DFT results

compound; symmetry; method; result
Cs2PdH4; I4/mmm; r²SCAN; "highest vibration at Γ, without the longitudinal shift 1862 cm⁻¹; frequency of the strongest Raman line 788 cm⁻¹; scattering efficiency of the strongest Raman line above 50 cm⁻¹ 243.6 10⁻⁹ per cm and steradian; scattering efficiency of all the Raman lines above 50 cm⁻¹, longitudinal ones aside 588.2 10⁻⁹ per cm and steradian; share of the strongest Raman line in the area of all above 50 cm⁻¹, longitudinal ones aside 41 %"
SrCd5; P6/mmm; r²SCAN; "highest vibration at Γ, without the longitudinal shift 160 cm⁻¹; lowest optical vibration 37 cm⁻¹; frequency of Sr in step with its own copies 90 cm⁻¹"
PbCdF6; R-3; r²SCAN; "highest vibration at Γ, without the longitudinal shift 541 cm⁻¹; frequency of the strongest Raman line 541 cm⁻¹; scattering efficiency of the strongest Raman line above 50 cm⁻¹ 360.5 10⁻⁹ per cm and steradian; scattering efficiency of all the Raman lines above 50 cm⁻¹, longitudinal ones aside 480.1 10⁻⁹ per cm and steradian; share of the strongest Raman line in the area of all above 50 cm⁻¹, longitudinal ones aside 75 %"
PNCl2; I-42d; r2SCAN+D4; highest vibration at Γ, without the longitudinal shift 1286 cm⁻¹
KThNbO5; P4/nmm; r²SCAN; "highest vibration at Γ, without the longitudinal shift 841 cm⁻¹; strongest Raman line between 120 and 400 cm⁻¹ 214 cm⁻¹; scattering efficiency of the strongest Raman line between 120 and 400 cm⁻¹ 54.2 10⁻⁹ per cm and steradian; scattering efficiency of all the Raman lines between 120 and 400 cm⁻¹, longitudinal ones aside 124.5 10⁻⁹ per cm and steradian; share of the strongest Raman line between 120 and 400 cm⁻¹ in the spectrum's area 11 %"
sodium tantalate; R-3; r²SCAN; "highest vibration at Γ, without the longitudinal shift 797 cm⁻¹; strongest Raman line between 700 and 1400 cm⁻¹ 732 cm⁻¹; scattering efficiency of the strongest Raman line between 700 and 1400 cm⁻¹ 194.5 10⁻⁹ per cm and steradian; scattering efficiency of all the Raman lines between 700 and 1400 cm⁻¹, longitudinal ones aside 194.5 10⁻⁹ per cm and steradian; share of the strongest Raman line between 700 and 1400 cm⁻¹ in the spectrum's area 44 %"
PaNpO6; Fm-3m; PBEsol; highest vibration at Γ, without the longitudinal shift 837 cm⁻¹
Ta2MoH2; C2; r²SCAN; "highest vibration at Γ, without the longitudinal shift 1484 cm⁻¹; lowest optical vibration 94 cm⁻¹; frequency of H with the other atoms held 1326 cm⁻¹"
LuNi5; P6/mmm; r²SCAN; "highest vibration at Γ, without the longitudinal shift 339 cm⁻¹; lowest optical vibration 67 cm⁻¹; frequency of Lu in step with its own copies 96 cm⁻¹"
Ta4NiH5; I-4m2; r²SCAN; "highest vibration at Γ, without the longitudinal shift 1457 cm⁻¹; lowest optical vibration 61 cm⁻¹; frequency of H in step with its own copies 1278 cm⁻¹"
KLuHfSe4; P2/m; r²SCAN; highest vibration at Γ, without the longitudinal shift 203 cm⁻¹
Y2Br3Cl3; R3; r2SCAN+rVV10; "highest vibration at Γ, without the longitudinal shift 264 cm⁻¹; strongest Raman line between 120 and 400 cm⁻¹ 192 cm⁻¹; scattering efficiency of the strongest Raman line between 120 and 400 cm⁻¹ 131.2 10⁻⁹ per cm and steradian; scattering efficiency of all the Raman lines between 120 and 400 cm⁻¹, longitudinal ones aside 186.9 10⁻⁹ per cm and steradian; share of the strongest Raman line between 120 and 400 cm⁻¹ in the spectrum's area 36 %"
radium carbonate; Pmmn; r²SCAN; "highest vibration at Γ, without the longitudinal shift 1440 cm⁻¹; strongest Raman line between 120 and 400 cm⁻¹ 143 cm⁻¹; scattering efficiency of the strongest Raman line between 120 and 400 cm⁻¹ 99.5 10⁻⁹ per cm and steradian; scattering efficiency of all the Raman lines between 120 and 400 cm⁻¹, longitudinal ones aside 125.8 10⁻⁹ per cm and steradian; share of the strongest Raman line between 120 and 400 cm⁻¹ in the spectrum's area 51 %"
Li3Tl; Fm-3m; r²SCAN; "highest vibration at Γ, without the longitudinal shift 349 cm⁻¹; lowest optical vibration 183 cm⁻¹; root-mean-square frequency of the vibrations 251 cm⁻¹"
(NH4)3Ga2(PO4)3; C2/c; r²SCAN; "highest vibration at Γ, without the longitudinal shift 3530 cm⁻¹; strongest Raman line between 700 and 1400 cm⁻¹ 1013 cm⁻¹; scattering efficiency of the strongest Raman line between 700 and 1400 cm⁻¹ 13.2 10⁻⁹ per cm and steradian; scattering efficiency of all the Raman lines between 700 and 1400 cm⁻¹, longitudinal ones aside 37.7 10⁻⁹ per cm and steradian; share of the strongest Raman line between 700 and 1400 cm⁻¹ in the spectrum's area 4 %"
K3Na3(NO2)Br5; P1; r²SCAN; "highest vibration at Γ, without the longitudinal shift 1357 cm⁻¹; frequency of the strongest infrared line 1298 cm⁻¹; share of the strongest infrared line in the strength of all 47 %; strength of the strongest infrared line 1025 km/mol per formula unit; strength per volume of all the infrared lines 5.85 km/mol per Å³"
CsPO2S; P2_1/c; r2SCAN+rVV10; "highest vibration at Γ, without the longitudinal shift 1201 cm⁻¹; scattering efficiency of the strongest Raman line between 120 and 400 cm⁻¹ 31.9 10⁻⁹ per cm and steradian; scattering efficiency of all the Raman lines between 120 and 400 cm⁻¹, longitudinal ones aside 123.0 10⁻⁹ per cm and steradian; share of the strongest Raman line between 120 and 400 cm⁻¹ in the spectrum's area 10 %"
beta-stannous fluoride; P2_12_12_1; r2SCAN+rVV10; "highest vibration at Γ, without the longitudinal shift 450 cm⁻¹; strongest Raman line between 120 and 400 cm⁻¹ 363 cm⁻¹; scattering efficiency of the strongest Raman line between 120 and 400 cm⁻¹ 108.4 10⁻⁹ per cm and steradian; scattering efficiency of all the Raman lines between 120 and 400 cm⁻¹, longitudinal ones aside 161.6 10⁻⁹ per cm and steradian; share of the strongest Raman line between 120 and 400 cm⁻¹ in the spectrum's area 26 %"
NaLiSc2O4; R-3m; r²SCAN; "highest vibration at Γ, without the longitudinal shift 640 cm⁻¹; strongest Raman line between 120 and 400 cm⁻¹ 393 cm⁻¹; scattering efficiency of the strongest Raman line between 120 and 400 cm⁻¹ 134.1 10⁻⁹ per cm and steradian; scattering efficiency of all the Raman lines between 120 and 400 cm⁻¹, longitudinal ones aside 136.3 10⁻⁹ per cm and steradian; share of the strongest Raman line between 120 and 400 cm⁻¹ in the spectrum's area 70 %"
La(CN2)F; Cmcm; r²SCAN; "highest vibration at Γ, without the longitudinal shift 2086 cm⁻¹; strongest Raman line between 120 and 400 cm⁻¹ 306 cm⁻¹; scattering efficiency of the strongest Raman line between 120 and 400 cm⁻¹ 242.2 10⁻⁹ per cm and steradian; scattering efficiency of all the Raman lines between 120 and 400 cm⁻¹, longitudinal ones aside 933.6 10⁻⁹ per cm and steradian; share of the strongest Raman line between 120 and 400 cm⁻¹ in the spectrum's area 22 %"
Hf6Ni8Be15; Fm-3m; r²SCAN; "highest vibration at Γ, without the longitudinal shift 600 cm⁻¹; lowest optical vibration 81 cm⁻¹; root-mean-square frequency of the vibrations 367 cm⁻¹"
LiTl2ScCl6; R-3; r2SCAN+rVV10; highest vibration at Γ, without the longitudinal shift 315 cm⁻¹
CaTa3H6; P-4m2; r²SCAN; "highest vibration at Γ, without the longitudinal shift 1463 cm⁻¹; lowest optical vibration 87 cm⁻¹; frequency of H in step with its own copies 1201 cm⁻¹"
tin(II) monofluorophosphate; Pnma; r2SCAN+rVV10; "highest vibration at Γ, without the longitudinal shift 1200 cm⁻¹; strongest Raman line between 120 and 400 cm⁻¹ 272 cm⁻¹; scattering efficiency of the strongest Raman line between 120 and 400 cm⁻¹ 88.8 10⁻⁹ per cm and steradian; scattering efficiency of all the Raman lines between 120 and 400 cm⁻¹, longitudinal ones aside 135.4 10⁻⁹ per cm and steradian; share of the strongest Raman line between 120 and 400 cm⁻¹ in the spectrum's area 35 %"